Q: What does r²SCAN+rVV10 give for cesium copper tantalum sulfide (Cs$_{2}$CuTaS$_{4}$) (space group C2)?
A: The theoretical band gap is 2.4 eV.

Q: What does r²SCAN+rVV10 give for gadolinium zinc bromide (GdZnBr$_{5}$) (space group P4/n)?
A: The volume is 31 Å³ per atom.

Q: What does r2SCAN give for manganese iron selenide (Mn$_{2}$Fe$_{2}$Se$_{5}$) (space group I-4)?
A: The net magnetic moment is 0.0 μB per atom.

Q: What does r²SCAN+U give for LiCrTcO4 (space group Cmc21) (remark: the magnetic order is undecided)?
A: The lead of parallel spins over the best other order is -113.8 meV per magnetic atom.

Q: What does HSE06 give for In$_{3}$CsAs$_{2}$Te$_{2}$ (space group I-4m2)?
A: The theoretical band gap is 0.9 eV.

Task: estimate the r²SCAN+U+rVV10 result for Cs2CrCl4F2 (space group C2/m).
Answer: theoretical least direct gap 0.66 eV

Task: estimate the r2SCAN result for thallium gold hafnium selenide (TlAuHfSe$_{3}$) (space group Cmcm).
Answer: net magnetic moment 0.0 μB per atom

Q: What does r2SCAN give for ordered Ga$_{0.6}$Al$_{0.4}$As (space group I-4m2)?
A: The volume is 23 Å³ per atom.

Q: What does r2SCAN give for Cs2Sr(O2)2 (space group I-42d)?
A: The net magnetic moment is 0.0 μB per atom.

Task: estimate the r²SCAN+rVV10 result for thallium zinc bromide (Tl$_{3}$ZnBr$_{5}$) (space group Pnma).
Answer: density 6.19 g/cm³, energy above competing phases 11 meV/atom and cohesive energy 2.78 eV/atom

Q: What does r2SCAN give for the Sc-Pt-Ga compound Sc$_{4}$Pt$_{7}$Ga$_{6}$ (space group R-3m)?
A: The net magnetic moment is 0.0 μB per atom.

Task: estimate the PBE result for silver nickel chloride (Ag$_{2}$NiCl$_{4}$) (space group Cmmm).
Answer: net magnetic moment 0.0 μB per atom

Q: What does r2SCAN give for rubidium lutetium yttrium oxide (Rb$_{2}$LuYO$_{4}$) (space group P2/m)?
A: The density is 6.22 g/cm³, the energy above competing phases is 4 meV/atom and the cohesive energy is 5.61 eV/atom.

Q: What does r²SCAN+rVV10 give for Pb2(SO4)F2 (space group C2/c)?
A: The net magnetic moment is 0.0 μB per atom.

Task: estimate the r²SCAN+U result for beryllium manganese oxide (Be$_{2}$MnO$_{4}$) (space group Cmmm).
Answer: bulk modulus 229 GPa

Task: estimate the r²SCAN+rVV10 result for LiCO2Br (space group I4/m).
Answer: volume 20 Å³ per atom